Calculated properties

With r2SCAN, we obtain for cubic Zr₃CaN₃H (space group Pm3̄m, #221) (remark: the magnetic order is undecided) a largest atomic magnetic moment of 0.13 Bohr magnetons, a Js of 0.12 T, an unsigned degree of spin polarisation at EF of 11 % and a magnetic energy difference ΔE = E_other − EFM (lowest-energy other order) of 2 meV per magnetic atom.

With r2SCAN, we obtain for VNiSb (space group F-43m) a largest atomic magnetic moment of 1.91 Bohr magnetons, a Js of 0.46 T, an unsigned degree of spin polarisation at EF of 100 % and a magnetic energy difference ΔE = E_other − EFM (lowest-energy other order) of 41 meV per magnetic atom.

With r2SCAN, we obtain for orthorhombic RuTi₂O₆ (space group Pmma, #51) a largest atomic magnetic moment of 0.94 Bohr magnetons, a Js of 0.01 T and an unsigned degree of spin polarisation at EF of 35 %.

With r2SCAN, we obtain for V5Mn4Fe2 (space group I4/mmm) a largest atomic magnetic moment of 2.65 Bohr magnetons, a Js of 0.34 T and an unsigned degree of spin polarisation at EF of 15 %.